Computed values

ScPtGa [P31m, no. 157], Hg on the Ga site, 1 of 9 replaced
functional: r2SCAN meta-GGA
lattice constant a: 7.241 Å
cell parameter along the c axis: 3.474 Å
average bond length at the dopant site (10 nearest neighbors): 2.951 Å
relative change in volume per atom: 1.268 %

Y<sub>6</sub>In<sub>2</sub>CO [Fm-3m, no. 225], neutral vacant In site, 30-site supercell, all Δμ = 0 relative to the elemental phases
functional: r2SCAN+rVV10
formation enthalpy: 4.91 eV

2H-NbSe2 [P63/mmc], Te substituting for Nb, 1 in 8
functional: PET-OMAD-S (machine-learned potential)
remark: doubtful: it includes the strain energy of another functional's geometry
substitution energy E<sub>sub</sub>: 4.08 eV

FePtNi [C2, no. 5]
functional: EAM (force field)
bulk modulus K: 193 GPa

TlIrCrO<sub>6</sub> [P312, no. 149], neutral F interstitial defect, 27 atoms/cell
functional: DFT-LDA
N(E) within ~0.4 eV of E<sub>F</sub>: 0.623 states/eV per atom
spin polarisation of the electronic states near the Fermi level: 15.73 %
total magnetization of the cell: 2.062 μB
highest spin moment of any atom: 0.944 μB

Sr<sub>4</sub>TaTi<sub>3</sub>O<sub>12</sub> [Im-3m, no. 229], neutral vacant Sr site, 40 atoms/cell
functional: r2SCAN meta-GGA
N(E) within ~0.4 eV of E<sub>F</sub>: 0.000 states/eV per atom

(100)-oriented tetragonal CsAuBr3 perovskite surface, thickness t = 3.8 Å
functional: WC
conduction band minimum below the vacuum level: 5.20 eV

C15 NbCr<sub>2</sub> [Fd-3m, no. 227], Ag on the Nb site, 1 of 8 replaced
functional: BEEF-vdW
N(E) within ~0.4 eV of E<sub>F</sub>: 1.005 states/eV per atom